At the HSE06 level, InSr₄Zn [P4/mmm] (uniaxial strain ε = +1.2% along [001]) shows a D(E) averaged from about 0.2 eV below to about 0.2 eV above E_F of 0.711 states/eV per atom, an E_strained − E_unstrained of 0.316 meV/atom and a uniaxial normal stress (compression negative) of 0.273 GPa.

According to r²SCAN, Ni3S [Cmcm] (+3% biaxial strain in the (001) plane) has a D(E) averaged from about 0.2 eV below to about 0.2 eV above E_F of 0.958 states/eV per atom, an E_strained − E_unstrained of 12.37 meV/atom and a mean in-plane normal stress in the tension-positive convention of 5.522 GPa.

At the OFR2 level, TiCoNiAl [F-43m] shows a D(E) averaged from about 0.2 eV below to about 0.2 eV above E_F of 0.681 states/eV per atom, an average v_F of 2.569 10⁵ m/s, a spin polarization near the Fermi level of -5.74 % and a maximum local spin moment of 1.078 μB.

At the GGA-PBEsol level, MgNbNi₂ [P4/mmm] (remark: doubtful) shows a D(E) averaged from about 0.2 eV below to about 0.2 eV above E_F of 0.613 states/eV per atom and an average v_F of 3.785 10⁵ m/s.

According to GGA-PBEsol, L12 Pt3Sn [Pm-3m] has a D(E) averaged from about 0.2 eV below to about 0.2 eV above E_F of 0.309 states/eV per atom and an average v_F of 3.112 10⁵ m/s.

At the HSE06 level, O₄PtRu [Cmmm] (biaxially strained by -2.4% in the (001) plane) (remark: doubtful: the run may have ended in a false, metastable or unconverged electronic or spin state) shows a D(E) averaged from about 0.2 eV below to about 0.2 eV above E_F of 0.202 states/eV per atom.

According to r²SCAN-L, Hf₂InMo [P4/mmm] (at 6 gigapascals) has a D(E) averaged from about 0.2 eV below to about 0.2 eV above E_F of 0.531 states/eV per atom and an average v_F of 4.342 10⁵ m/s.

At the r²SCAN+SOC level, Fe3Cu [I4/mmm] shows a D(E) averaged from about 0.2 eV below to about 0.2 eV above E_F of 0.608 states/eV per atom, a maximum local spin moment of 2.864 μB and a maximum on-site orbital magnetic moment (absolute value) of 0.046 μB.

At the GGA-PBEsol level, AlCu₂Pd [F4̄3m] shows a D(E) averaged from about 0.2 eV below to about 0.2 eV above E_F of 0.322 states/eV per atom, an average v_F of 10.49 10⁵ m/s, an elastic constant C11 of 163.9 GPa, an elastic constant C12 of 165.9 GPa, an elastic constant C44 of 95.02 GPa and a direction-averaged ω_p of 8.608 eV.

According to GGA-PBEsol, Mg₂Sn₂Sr [I4/mmm] (+2.4% uniaxial deformation along [110], cell otherwise fixed) has a D(E) averaged from about 0.2 eV below to about 0.2 eV above E_F of 0.375 states/eV per atom, an E_strained − E_unstrained of 2.844 meV/atom and a uniaxial normal stress (compression negative) of 1.351 GPa.

According to LDA, B₂InSZr₄ [P6̄m2] has a D(E) averaged from about 0.2 eV below to about 0.2 eV above E_F of 0.498 states/eV per atom.

According to mBEEF, PtW [Pmma] (fixed TaPt cell) has a D(E) averaged from about 0.2 eV below to about 0.2 eV above E_F of 0.666 states/eV per atom and an average v_F of 3.974 10⁵ m/s.

According to r²SCAN, DyIrSi3 [I4mm] (-2% uniaxial strain along [100]) (remark: doubtful: the cells may be in different spin or electronic states, so their differences needn't come from the stated change) has a D(E) averaged from about 0.2 eV below to about 0.2 eV above E_F of 0.772 states/eV per atom, a spin polarization near the Fermi level of -69.53 %, a maximum local spin moment of 4.570 μB, an E_strained − E_unstrained of -2.971 meV/atom and a uniaxial normal stress (compression negative) of -3.616 GPa. In experiments on unstrained DyIrSi3 (I4mm), the ordered moment is 8.7 μB (for Dy, average moment, incommensurate modulated structure, 161Dy Mossbauer).

According to WC, CaPtTe [I41md] has a D(E) averaged from about 0.2 eV below to about 0.2 eV above E_F of 0.335 states/eV per atom.

At the AM05+SOC level, gallium(III) telluride [R3̄m] shows a D(E) averaged from about 0.2 eV below to about 0.2 eV above E_F of 0.386 states/eV per atom.

At the r²SCAN level, Cr₅Pb [Cmmm] (fixed V₅Pb cell) (remark: doubtful) shows a D(E) averaged from about 0.2 eV below to about 0.2 eV above E_F of 0.532 states/eV per atom, a spin polarization near the Fermi level of 8.03 % and a maximum local spin moment of 3.120 μB.